Computed values

Task: estimate the DFT-r2SCAN result for Ti$_2$PdNi (space group Pm) (remark: doubtful: it includes the strain energy of another functional's geometry).
Answer: energy relative to the composition-weighted average of NiTi and PdTi in their P21/m forms 58.33 meV per atom